Simulation summary

Crystal, Case, Functional, Average H–W bond length over 2 bonds to the defect H [Å]
2H-tungsten diselenide, "H-Nb pair (Hᵢ–Nb_{W}), 2H polytype, experimental lattice, charge 0, C2v symmetry", HSE06 hybrid DFT, 1.892